DFT results

r2SCAN+rVV10 predicts that NaAgHg2Cl6 [C2/c] has a ΔEf of -1.03 eV/atom. r2SCAN meta-GGA predicts that Ca2PtGe2Si [Fmmm] has a ΔEf of -0.82 eV/atom. r2SCAN meta-GGA gives TiS2 [I4/m] a ΔEf of -1.44 eV/atom. Experiment gives TiS2 (P-3m1) a formation enthalpy of -407.1 kJ/mol, or -1.4064 eV/atom (298 K). r2SCAN meta-GGA gives YMn2PN [Cmcm] a ΔEf of -1.12 eV/atom. r2SCAN+U gives SrPuBr6 [R-3] a ΔEf of -1.88 eV/atom. r2SCAN meta-GGA gives CeVOTe2 [C2/m] a ΔEf of -1.85 eV/atom. r2SCAN meta-GGA predicts that Y2ScNi9 [R-3m] has a ΔEf of -0.33 eV/atom. r2SCAN+rVV10 predicts that CsYbGaS3 [Cmcm] has a ΔEf of -1.62 eV/atom. r2SCAN meta-GGA gives Tl4AcNp3O12 [Im-3m] a ΔEf of -2.52 eV/atom. r2SCAN meta-GGA predicts that MoFe2Ni9 [P4/mmm] has a ΔEf of -0.06 eV/atom. r2SCAN+rVV10 predicts that Sr2SeBr2F [Ibam] has a ΔEf of -2.65 eV/atom. r2SCAN+rVV10 predicts that C6H8Mn3O10P2 [P2_1/c] has a ΔEf of -1.20 eV/atom. r2SCAN meta-GGA gives Hf2V3Ge [P6_3/mmc] a ΔEf of -0.32 eV/atom. r2SCAN meta-GGA gives Sr2AuGa2 [C2/m] a ΔEf of -0.61 eV/atom. r2SCAN meta-GGA gives Lu2Co3Si5 [C2/c] a ΔEf of -0.70 eV/atom. r2SCAN meta-GGA gives Ir2AlB2 [I4/mmm] a ΔEf of -0.47 eV/atom. r2SCAN+rVV10 gives Rb2CdSiS4 [Fddd] a ΔEf of -1.10 eV/atom. r2SCAN+rVV10 predicts that Rb4PdPtAs2 [C2/m] has a ΔEf of -0.49 eV/atom. r2SCAN meta-GGA predicts that HfTi2Ir [Immm] has a ΔEf of -0.59 eV/atom. r2SCAN meta-GGA gives Hf6MnIn2 [P-62m] a ΔEf of -0.17 eV/atom. r2SCAN meta-GGA predicts that Ca2PtAl3 [P6_3/mmc] has a ΔEf of -0.75 eV/atom. r2SCAN+U+rVV10 gives KYFeCl6 [C2] a ΔEf of -2.07 eV/atom. r2SCAN meta-GGA predicts that BaNiCuGe2 [I-4m2] has a ΔEf of -0.39 eV/atom. r2SCAN meta-GGA gives EuPd [Cmcm] a ΔEf of -0.71 eV/atom.